DFT results

bare Ir(111) surface relative to amorphous SiO2 with 4.1 OH nm⁻², initial uptake of MoCl5 with no inhibitor, under 10 Pa of precursor by transition-state theory on r2SCAN+rVV10 (no better than guessing on published processes) (remark: this method missed its lab check on sticking probabilities; first steps on ideal surfaces, not a film's selectivity; one patch of a glass that a learned potential made; the slab has a lower form; this approach missed its lab check on selectivity; uptake on Ir(111) may be too high; uptake on SiO2 may be too low) → decadic logarithm of the uptake rate ratio r(Ir(111))/r(SiO2) at 250 °C 1.0, decadic logarithm of the uptake rate ratio r(Ir(111))/r(SiO2) at 400 °C 1.8, decadic logarithm of the uptake rate ratio r(Ir(111))/r(SiO2) at 550 °C 2.2